DFT results

HSE06 run on zinc-blende InP (F4̄3m), P–P defect pair (PIn–PIn), spin-1/2 center with charge -1 and roughly C1 symmetry (remark: this charge is never the stable one) finished: total indium spin population = 0.22 electrons, total phosphorus spin population = 0.78 electrons